Computed values

rhombohedral Mg3TiRh4 (R-3m, #166), Rh_Ti⁰ defect, cell size N_atoms = 32 by r2SCAN+rVV10 -> average DOS within approximately ±0.4 eV of the Fermi level 0.529 states/eV per atom
rhombohedral HfSeH2 (R3m, #160) by PET-OMAD-S (machine-learned potential) -> average volume per atom 12 Å³/atom
HfZr4MoN6 (P3m1), Pb substituting for Zr (site 1 of 4), 1 in 16 by r²SCAN -> lattice constant a 3.131 Å, cell length c 16.65 Å, doped-site bond distance d_avg, averaged over the 6 nearest neighbours 2.501 Å, per-atom volume change ΔV/V_0 1.470 %
trigonal Fr4K2ICl5 (P-3m1, #164) by r²SCAN -> ρ_calc 4.125 g/cc, mean NN distance 3.456 Å, lattice constant a 4.917 Å, cell length c 24.50 Å, mean bond length at the I site for 6-fold coordination 3.518 Å, mean bond length at the Cl site for 6-fold coordination 3.497 Å
monoclinic K2NaInAs2 (C2/c, #15) by LAK -> theoretical largest energy gap near the Fermi level 1.377 eV, theoretical E_LUMO − E_HOMO 1.377 eV
tetragonal Pd9Au2Zn (P4/mmm, #123) by r²SCAN -> average DOS within approximately ±0.4 eV of the Fermi level 0.976 states/eV per atom
tetragonal La2Pt4AlGe3 (P-4m2, #115), V_Pt⁰ defect (site 3 of 3), 30-atom supercell, referenced to the pure elements by GGA-PBEsol -> defect formation energy 2.7 eV
tetragonal Pd5CuSe8 (I-4m2, #119), C_i⁰ defect, cell size N_atoms = 28 by r²SCAN -> average DOS within approximately ±0.4 eV of the Fermi level 0.448 states/eV per atom
Ta8Rh2GaSn (P422) by HSEsol+SOC -> average DOS within approximately ±0.4 eV of the Fermi level 0.679 states/eV per atom
LuPo (Fm-3m) by GGA-PBEsol -> average DOS within approximately ±0.4 eV of the Fermi level 0.701 states/eV per atom
tetragonal La2Pd2In (P4/mbm, #127), Pt_Pd defect, site fraction 1/12 by HISS -> average DOS within approximately ±0.4 eV of the Fermi level 0.499 states/eV per atom
tetragonal ordered YGa0.2Al0.8(110) surface (P4/mmm, #123), 7.5 Å slab by r²SCAN -> mean NN distance 3.096 Å, film thickness t from the outermost nuclear positions 5.483 Å, shortest interatomic distance d_min 3.049 Å
tetragonal Ba2LaTi2O7 (I4/mmm, #139), V_Ti⁰ defect, cell size N_atoms = 24 by MGGAC -> average DOS within approximately ±0.4 eV of the Fermi level 0.479 states/eV per atom
orthorhombic Zr2NbMoS8 (Imm2, #44), V_S⁰ defect (site 1 of 4), 24-atom supercell, referenced to the pure elements by r2SCAN+rVV10 -> defect formation energy 3.0 eV
Zr3MoRh2 (P4/mmm), neutral Mo-on-Zr antisite (8-fold site), 24-atom cell by GGA-PBEsol -> average DOS within approximately ±0.4 eV of the Fermi level 0.878 states/eV per atom
monoclinic V2Se3(010) surface (P2_1/m, #11), 11.4 Å slab by HSE (remark: doubtful: it includes the strain energy of another functional's geometry) -> surface energy γ 0.6 J/m2
monoclinic Ti6Ni2N(100) surface (C2/m, #12), 20.1 Å slab by r²SCAN -> work function Φ 4.6 eV
tetragonal MoCo2Al (P4/mmm, #123), V_Al⁰ defect, 32-atom supercell, referenced to the pure elements by r²SCAN -> defect formation energy 3.5 eV
SrGeF, (11-20) film, about 8 Å thick (on the ordered crystal's own axes) by GGA-PBEsol -> lattice constant a 7.044 Å, b lattice parameter 8.907 Å, mean NN distance 2.445 Å, thickness d from the bottommost to the topmost atom 6.619 Å
cubic TiVFeCo (F-43m, #216) by GGA-PBEsol -> bulk modulus 216 GPa
orthorhombic LaPdGe2 (Cmcm, #63) by GGA-PBEsol -> average DOS within approximately ±0.4 eV of the Fermi level 0.416 states/eV per atom
trigonal Co2NiTe6 (P-31m, #162) by vdW-DF (remark: doubtful: it includes the strain energy of another functional's geometry) -> formation energy per atom 0.0 eV/atom
tetragonal CrIr2Rh (I-4m2, #119), Cr_Rh⁰ defect, cell size N_atoms = 32 by GGA-PBEsol (remark: doubtful) -> mean radial displacement of the defect's first coordination shell (positive outward) -0.020 Å, largest host-atom relaxation distance 0.053 Å
BaSrSi3 (Amm2) by GAM -> average DOS within approximately ±0.4 eV of the Fermi level 0.509 states/eV per atom